We ran DFT (LDA) on the (010) facet of HfZrTiN3 [Imm2, #44] (film 4.5 angstroms in thickness) (remark: doubtful: it includes the strain energy of another functional's geometry) and found that its surface energy σ is 2.0 J/m².

We ran PET-OMat-S (machine-learned potential) on the (100) surface of HgTe [I-4m2] (11.8 Å film) and found that its surface energy σ is 0.1 J/m².

We ran DFT (PBE) on the (100) facet of ordered Hf0.5Zr0.5Si [Pmn2_1, #31] (film 7.5 angstroms in thickness) and found that its vacuum work function is 3.5 eV.

We ran DFT (LDA) on ordered MoSe0.75Te1.25 [Pm, #6] and found that its formation energy from the elements is -0.3 eV atom⁻¹.

When YScAlInN4 [Pmm2, #25] is calculated with DFT (PBEsol), the hole effective mass mh* harmonically averaged over directions is 0.590 m0 and the highest Γ-point phonon frequency of the simulation cell is 649.1 cm⁻¹.

When the (11-20) facet of In3P2As [P3m1, #156] (film 4.2 angstroms in thickness) is calculated with DFT (LDA), the valence band maximum below the vacuum level is 5.4 eV.

When Sr3MgSe4 [Pm-3m, #221] is calculated with PET-OMAD-S (machine-learned potential), the arithmetic mean of the Voigt and Reuss shear moduli is 28.02 GPa, the polycrystalline Young's modulus (Hill) is 69.93 GPa, the highest Γ-point phonon frequency of the simulation cell is 172.7 cm⁻¹, the ν_VRH is 0.248, the speed of sound (longitudinal, polycrystalline) is 4.314 km/s and the speed of sound (shear waves, polycrystal) is 2.497 km/s.

We ran DFT (r2SCAN) on the (11-20) facet of AlCu [P-6m2, #187] (film 8.3 angstroms in thickness) and found that its electronic DOS in a window of about ±0.2 eV centered on the Fermi energy is 0.343 states/eV per atom.

When the (010) facet of HfZr2MoC4 [Cm, #8] (film 6.5 angstroms in thickness) is calculated with PET-OMAD-S (machine-learned potential), the surface energy σ is 3.1 J/m².

We ran optB88-vdW on the point defect Pb_{In} in indium(III) fluoride [R-3c, #167] (1 out of 8) and found that its net spin magnetic moment per cell is 1 Bohr magnetons and its largest on-site spin moment is 0.290 Bohr magnetons.

When the point defect W_{V} in SbVSe4 [P-6m2, #187] (1 out of 4) is calculated with PBE+D3(BJ), the a is 3.456 angstrom, the lattice constant c is 12.87 angstrom, the avg. dopant–NN distance (6 neighbors) is 2.551 angstrom and the relative change in mean atomic volume is -0.244 %.

When ordered Mg0.75Zn0.25O [R-3m, #166] is calculated with DFT (PBEsol), the formation energy from the elements is -2.4 eV atom⁻¹.